vitreous GeS₂, reaction Ge-S + NH3 → Ge-NH2 + H-S of one molecule with one Ge-S bond, product structure from scission of a representative 2.21 Å bond in a 99° Ge–S–Ge bridge, target Ge originally bound to 4 S, departing S to 2 Ge | r²SCAN+rVV10 (remark: a learned potential made the glass) | distance of the departing sulfur atom from the attacked germanium atom 3.21 Å | Ge(attacked)–N(molecule) distance 1.82 Å | N(molecule)–H(transferred) distance 3.28 Å | interatomic distance between the departing S and the migrating H 1.35 Å